Computed values

Q: What does r²SCAN+rVV10 give for monoclinic KTa2S4 (P2/m)?
A: The calculated density is 5.59 g/cc, the energy above the convex hull of competing phases is 129 meV per atom, the cohesive energy is 5.54 eV/atom and the density of states at the Fermi level is 0.43 per eV per atom.

Q: What does r²SCAN give for K2PtAs2 (Cmcm)?
A: The calculated density is 4.99 g/cc, the energy above the convex hull of competing phases is 6 meV per atom and the cohesive energy is 3.25 eV/atom.

Q: What does r²SCAN give for tetragonal Tc2Al (I4/mmm)?
A: The calculated density is 8.87 g/cc, the energy above the convex hull of competing phases is -110 meV per atom and the density of states at the Fermi level is 0.57 per eV per atom.
Experiment gives it a density of 8.895 g/cm³ (X-ray).

Task: estimate the r²SCAN result for B2 TaW.
Answer: calculated density 18.03 g/cc, energy above the convex hull of competing phases 9 meV per atom, cohesive energy 8.06 eV/atom and density of states at the Fermi level 0.78 per eV per atom